DFT results

RuO4 [C2/c, monoclinic]; r²SCAN+rVV10; magnetization M: 0.0 μ_B/atom
Cs2Ag2HgAs2 [C2/m]; r²SCAN; magnetization M: 0.0 μ_B/atom
V9InSn2 [P-3c1, trigonal]; PBEsol; magnetization M: 0.0 μ_B/atom
Cs5KAsI3 [Amm2]; r²SCAN; magnetization M: 0.0 μ_B/atom
KGe2N3 [Cmc21, orthorhombic]; r²SCAN; magnetization M: 0.0 μ_B/atom
In9B [P-3m1, trigonal]; r²SCAN; magnetization M: 0.0 μ_B/atom
Nb33B6N14 [P321, trigonal]; PBEsol; magnetization M: 0.0 μ_B/atom
ZnGaPS [R3m]; r²SCAN; magnetization M: 0.0 μ_B/atom
BaTe [Cmcm, orthorhombic]; r²SCAN+rVV10; magnetization M: 0.0 μ_B/atom
Zn4SiN4 [Cmc21, orthorhombic]; r²SCAN; magnetization M: 0.0 μ_B/atom
Fr4HgSb2 [R-3m, rhombohedral]; r²SCAN+rVV10; magnetization M: 0.0 μ_B/atom
Pt2WO5 [P1, triclinic]; r²SCAN; magnetization M: 0.0 μ_B/atom
Mn13Pd7Ga [I4mm, tetragonal]; r²SCAN; magnetization M: 0.0 μ_B/atom
Ti12Cr12C5 [F-43m, cubic]; r²SCAN; magnetization M: 0.5 μ_B/atom
InBi [P4/nmm, tetragonal]; r²SCAN+rVV10; magnetization M: 0.0 μ_B/atom
Li3S2 [R-3, rhombohedral]; r²SCAN; magnetization M: 0.0 μ_B/atom
RbNaCrSe2 [P21/m, monoclinic]; r²SCAN+rVV10; magnetization M: 0.0 μ_B/atom
BiAuO(SO4) [P-1]; r²SCAN+rVV10; magnetization M: 0.0 μ_B/atom
BiSc3O6 [Pmc21]; r²SCAN+rVV10; magnetization M: 0.0 μ_B/atom
Nb2Fe [Cmmm, orthorhombic]; r²SCAN; magnetization M: 0.4 μ_B/atom
Gd2Mg2O5 [R-3m]; r²SCAN; magnetization M: 0.0 μ_B/atom
Mn3CuPo4 [I-42m, tetragonal]; r²SCAN; magnetization M: 1.8 μ_B/atom
Mg3SnP2Se2 [Pmn21, orthorhombic]; r²SCAN+rVV10; magnetization M: 0.0 μ_B/atom
Ag3RhHfO5 [P-1]; r²SCAN; magnetization M: 0.0 μ_B/atom
Ti2RuO6 [P21/c]; r²SCAN+U; magnetization M: 0.0 μ_B/atom
C15 ScIr2 [Fd-3m]; r²SCAN; magnetization M: 0.0 μ_B/atom
Cd4AlPTe4 [F-43m, cubic]; r²SCAN+rVV10; magnetization M: 0.0 μ_B/atom
CaC2As2 [P-1, triclinic]; r²SCAN; magnetization M: 0.0 μ_B/atom
InWO3 [Pm-3m]; r²SCAN; magnetization M: 0.0 μ_B/atom
GaMoSbSe5 [P21/c]; r²SCAN+rVV10; magnetization M: 0.0 μ_B/atom
Ba3Mo2As4 [P-43m, cubic]; r²SCAN; magnetization M: 0.0 μ_B/atom
CuBeO2 [P42/mmc, tetragonal]; r²SCAN+U; magnetization M: 0.0 μ_B/atom